Simulation summary

compound	space group	system	functional	remark	result	experiment
BN	P-6m2, hexagonal	two-dimensional crystal, 2 monolayers	LDA	doubtful	electron affinity 1.92 eV	BN (cubic, F-43m): electron affinity -0.3 eV
TaS4	P4/mcc, tetragonal	-	PBEsol	-	volume 18.3 Å³ per atom	-